DFT results

1. reaction MoO2Cl(NH2)⁺(g) → MoO2(NH2)(g) + Cl⁺(g): ωB97M-V//ωB97X-D3(BJ) (remark: not checked against measurements) dissociation energy (T = 0 K) 6.82 eV
2. Te(SH)⁺ formation from gas-phase TeH(SH) (e⁻ + TeH(SH) → Te(SH)⁺ + H + 2e⁻): CCSD(T)//ωB97X-D3(BJ) (remark: not checked against measurements; a ground state's spin is unsure) thermochemical threshold at 0 K 11.09 eV
3. amorphous InGaZnO4 with a low mass density of 5.53 g cm⁻³, O atom (bonded to 2 In and 1 Ga; 3.07 Å from the defect) at an O vacancy holding one H (charge +1; as H on metal; the missing O was bonded to 2 In and 1 Ga; nearest metals In at 2.1 Å, In at 2.2 Å, Ga at 2.9 Å, Zn at 3.8 Å and Zn at 4.1 Å): r²SCAN (remark: such values missed their lab check; a learned potential made the glass) ¹⁷O QCC (C_Q) 5.12 MHz, EFG asymmetry parameter η 0.33
4. O-vacancy defect near the interface of an amorphous HfO2 film on amorphous Al2O3, 4-coordinated site (all Hf) in amorphous HfO2, 5.2 Å away from interface 2: r²SCAN (remark: one site in one model; shallow levels aren't counted; a lower structure may be missing) energetically favored charge state with the Fermi level at the top of the valence band of amorphous HfO2 2 e, thermodynamically stable charge state for EF at the a-HfO2 CBM -1 e
5. bare TiN(100) versus amorphous Si3N4 with 4.3 NH2 and 4.3 NH per nm², initial uptake of RuO4 after the inhibitor 1,2,4-triazole (100 Pa; a layer with a one-molecule gap in each cell wherever it stays), precursor at 10 Pa: transition-state theory on rev-vdW-DF2//r2SCAN+rVV10 (no better than guessing on published processes) (remark: this method missed its lab check on sticking probabilities; first steps on ideal surfaces, not a film's selectivity; one patch of a glass that a learned potential made; the limits are for a further step that takes 1 s or no time; the slab has a lower form; this approach missed its lab check on selectivity; uptake on TiN(100) may be too high) lower limit of lg(r_TiN(100)/r_Si3N4) at 350 °C 7.8, log10 of the TiN(100)/Si3N4 uptake rate ratio, upper limit, at 350 °C 10.1
6. ZrCl4 adsorbed on θ-TaN(0001) whose next N layer is fully replaced by NH, associative (non-dissociative) adsorption at 1.12 nm⁻²: r2SCAN+rVV10 (remark: not checked against measurements; an idealized termination) adsorption energy, defined as E(adsorbate/surface) − E(surface) − E(free adsorbate) -1.55 eV
7. anatase (TiO2), substitutional Nb on the Ti site, at the chemical-potential limit giving the lowest formation energy, Δμ(Nb) = -1.16 eV, Δμ(Ti) = -2.78 eV (elemental references): r2SCAN with HSE06 band edges (remark: not checked against measurements) ΔEf(q = +1) with the Fermi energy at the VBM -3.65 eV, defect formation energy at mid-gap -1.83 eV
8. polar Pca2₁ ZrO2 containing Sr on 3.12% of cation sites together with compensating O-site vacancies on 1.56% of O sites, (001) film, 0% epitaxial strain, one Zr31SrO63 SQS supercell: r2SCAN+rVV10 average Bader charge per Sr atom 1.59 e, average Bader charge per Zr atom 2.69 e, average Bader charge per O atom -1.35 e
9. gas-phase reaction SiH3I → SiH3 + I: ωB97M-V//PBE0-D3(BJ) (remark: not checked against measurements) ΔHr(T = 298 K) 300.9 kJ/mol
10. the reaction AlI2* + CuI* → AlI3* + Cu* on Al-terminated θ-CuAl2(001): RPBE//rev-vdW-DF2 (remark: this method puts whole depositions too far uphill; the surface itself rearranges) reaction energy E_rxn, non-interacting separate adsorbates 0.35 eV
11. bare Mo(110) versus dried amorphous SiO2, with strained, exposed Si and 1.4 free OH per nm², initial uptake of Mo(CO)6 with no inhibitor, P_prec = 10 Pa: transition-state theory on optB88-vdW//r2SCAN+rVV10 (no better than guessing on published processes) (remark: r2SCAN+rVV10 missed its lab check on sticking probabilities; first steps on ideal surfaces, not a film's selectivity; one patch of a glass that a learned potential made; the slab has a lower form; this approach missed its lab check on selectivity; uptake on Mo(110) may be too high) log10 of the uptake rate on Mo(110) over that on dried SiO2 (150 °C) 9.9, log10 of the uptake rate on Mo(110) over that on dried SiO2 (250 °C) 8.7, log10 of the uptake rate on Mo(110) over that on dried SiO2 (350 °C) 7.9
12. Cu (111), bare, reaction Zr(NMe2)4 → Zr(NMe2)3* + NMe2* (Zr(NMe2)4 = tetrakis(dimethylamido)zirconium) at a full inhibitor layer of butanethiol (bound by BuSH → C4H9S* + ½ H2; 6.1 per nm²), less one molecule per cell,, 1.48 nm² surface unit cell: optB88-vdW//r2SCAN+rVV10 (remark: not checked against measurements; a product has no bond to the surface, and might desorb; a surface atom is drawn up, over an unknown barrier) reaction energy to the adsorbed products, relative to the separated reactants 1.63 eV
13. bare (0001)-oriented ruthenium surface, ordered monolayer of the alkyne C6H10 (R-C≡CH → RCC* + ½ H2, R = butyl), 4.54 × 10¹⁴ molecules/cm², 2 per cell: r2SCAN+rVV10 on rev-vdW-DF2 geometries (remark: not checked against measurements) energy change per molecule on reaction of the gas with the uncoated surface (negative if energy is released) -2.94 eV, work function Φ of the uncoated substrate 5.16 eV
14. free-standing (110)-cut membrane of rutile-structured GeO2 (P42/mnm) comprising 4 cationic layers, cell: 2×1, cell area: 36 Å², H2O uptake: 4 per face per cell: r2SCAN+rVV10 (remark: not checked against measurements) Δd_1,2/d_bulk (cation layers counted from the surface, average of both surfaces) 0.1 %, Δd_2,3/d_bulk (cation layers counted from the surface, average of both surfaces) 0.0 %
15. clean monoclinic WO3(001), ordered monolayer of the amine C6H7N (R-NH2 → RNH2*, R = phenyl): optB88-vdW on rev-vdW-DF2 geometries (remark: not checked against measurements; a small difference, which magnifies errors) reaction energy ΔEr per molecule inserted into the monolayer (from 1.84 to 3.69 molecules/nm², negative if downhill) -1.8 eV
16. the reaction CH3CH* → CH2CH* + H* on Mo(321): RPBE//rev-vdW-DF2 (remark: not checked against measurements) reaction energy E_rxn, non-interacting separate adsorbates -0.59 eV
17. Cu3Au-type Pt3In, relaxed using the r2SCAN functional: r2SCAN + SOC + Boltzmann transport with a constant mean free path (remark: the same calculation in r2SCAN missed its lab check) weak-field ordinary Hall coefficient at 295 K 3.00 ×10⁻¹⁰ m³/C
18. substitutional Al on the In site near the amorphous Al2O3/bixbyite In2O3(001) interface, at a depth of 1.1 Å from interface 1 in bixbyite In2O3: HISS (remark: one site in one model; shallow levels aren't counted) q_stable (EF = E_VBM of bixbyite In2O3) 2 e, stable defect charge at EF − E_VBM = Eg in bixbyite In2O3 0.00 e
19. interstitial H near the a-SiO2/a-InGaZnO4 interface, depth of 5.7 Å in amorphous SiO2 from interface 1, 1 O neighbor(s) in charge state +1, 1 Si neighbor(s) in charge state -1, EF = E_VBM of a-InGaZnO4, referenced to molecular H2: HISS (remark: one site in one model; includes a wider rearrangement of the stack; its depth differs with its charge; not checked against measurements) E^f (q = -1) 5.04 eV
20. unsupported 4-cation-layer (101) slab cleaved from ferroelectric o-Hf0.5Zr0.5O2 (Pca21), c as the polar axis, Hf layers alternating with Zr layers, 37 Å² surface cell with 1 H⁺ bound to the negative side and 1 OH⁻ to the positive side: r2SCAN+rVV10 (remark: not checked against measurements; sensitive to the arrangement of H) ΔE_vac (P+ surface minus P− surface) -0.21 eV, ionisation energy minus that of the adsorbate-free film (taken from the bulk valence band edge, mean of both sides) -0.10 eV
21. hydroxylated monoclinic ZrO2(-111), with 4.5 bridging OH per nm², reaction O-H* + MoCl5 → O-MoCl4* + HCl at a full inhibitor layer of acetic acid (bound by AcOH + OH* → C2H3O2* + H2O; 4.5 per nm²), less one molecule per cell,, 1.33 nm² cell: HSE06-D3(BJ)//r2SCAN+rVV10 (remark: not checked against measurements) reaction energy to the adsorbed products, relative to the separated reactants -1.81 eV, E(separated products) − E(separated reactants) -1.42 eV
22. WC (P-6m2), randomly placed C vacancies, 2.9 per 100 lattice sites, or 6% of the C sites: GGA-PBEsol typical dNN(C–C) 2.83 Å, typical distance d(C–W) to the closest W atom 2.17 Å, typical dNN(W–W) 2.82 Å
23. hydrolysis of the Si–F bond of SiH3-F in water, model with 3 extra explicit waters, reacting associatively in pure water: LC-ωPBE-D3(BJ)/SMD//B3LYP-D4 (remark: this method missed its lab check) Δ‡G at 25 °C (greatest increase from the reactants or any preceding local minimum) 59.4 kJ/mol, log10 of the pseudo-first-order Eyring rate constant per bond in s⁻¹ at 25 °C in pure water 2.4
24. Mo(N(CH3)2)2 adsorbed on Si-terminated tetragonal MoSi2(112) precovered with 14.5 Si per nm², 1.65 nm² surface supercell: optB88-vdW//rev-vdW-DF2 (remark: the same calculation in rev-vdW-DF2 missed its lab check on clean surfaces; the surface itself rearranges; the search may have missed a lower arrangement of the layer; the clean surface's cell may differ in width) coverage-induced change in adsorption energy from the clean surface (positive if weaker) 1.42 eV
25. β-Si3N4(0001) surface terminated with 6.0 NH2 and 6.0 NH per nm², gain peak (mostly the antisymmetric N-H stretch of hydrogen-bonded NH2 bonded to Si) in the infrared difference spectrum (after less before, reacting groups only, field normal to the surface, 20 cm-1 line width) of the step N-MoF5* + N2H4 → N-MoF4(NHNH2)* + HF (earlier: MoF6 binds at N-H and loses F as HF; one surface proton had also moved), 1.5 nm² supercell: r2SCAN+rVV10 (remark: not checked against measurements; the product may have lower forms) integrated absorption intensity A gained per cell, as for one IR line of equal height 25 km/mol
26. the reaction CNH* → CN* + H* on Si-terminated NiSi2(111): optB88-vdW//rev-vdW-DF2 (remark: not checked against measurements) reaction energy E_rxn, non-interacting separate adsorbates -0.42 eV
27. CH3CH(C)NC(CH3)N/Co(0001) adsorption system: RPBE//rev-vdW-DF2 (remark: the same calculation in rev-vdW-DF2 missed its lab check) formation energy E_f with respect to gaseous CH4, NH3 and H2 7.31 eV
28. regular Hf-O bond near the interface of orthorhombic Hf0.5Zr0.5O2(100) on amorphous SiO2, 0.2 Å into the orthorhombic Hf0.5Zr0.5O2 from interface 1, total charge 0, reaction: among the atoms of Hf-O + H2O, a step that breaks Hf-O, O-Si and O-H and forms O-H: RPBE (remark: one path at one site in one model; not checked against measurements) reaction energy, ΔE 0.12 eV
29. anion dissociation (ZrHCl3⁻ → ZrCl3 + H⁻, gas phase): ωB97M-V//ωB97X-D3(BJ) (remark: not checked against measurements) dissociation energy (T = 0 K) 3.68 eV
30. one Ne atom on free-standing monolayer 1H-WS2 with two S vacancies, one in each face and as close as they can be, at its physisorption site: r2SCAN+rVV10 vertical distance from the central plane of the sheet 3.62 Å, in-plane offset d∥ relative to the defect center 0.06 Å, Ne Bader charge -0.02 e, nearest-neighbor distance from guest Ne to sheet W 3.95 Å, nearest-neighbor distance from guest Ne to sheet S 3.65 Å, maximum atomic displacement Δr_max within the membrane 0.00 Å
31. free-standing (110) film of 7 cation layers cut from zinc blende (F-43m) GaN, indexing cell: 4.5 × 4.5 × 4.5 Å, adsorbates: none: r2SCAN+rVV10 (remark: the same calculation in HSE06 missed its lab check; the k-mesh can miss a band edge) ionisation energy I from bulk Ev (mean of top and bottom faces) 6.17 eV
32. polar dissociation of an isolated SiF3(NCO) molecule to SiF3⁺ and NCO⁻ by electron impact: PBE0-D3(BJ)//ωB97X-D3(BJ) (remark: not checked against measurements) thermochemical threshold at 0 K 11.18 eV